| Crystal | Case | Functional | Remark | Resonance frequency for phonon scattering [THz] |
|---|---|---|---|---|
| 3C-SiC | vanadium-on-C substitution, relaxed off-site V, interstitial–vacancy-like configuration, defect charge +3 | HSE06 (partly with r²SCAN force constants) + T-matrix | not checked against measurements; the defect's scattering is probably a little low; a weak resonance can come from the cell's size | 4.3 |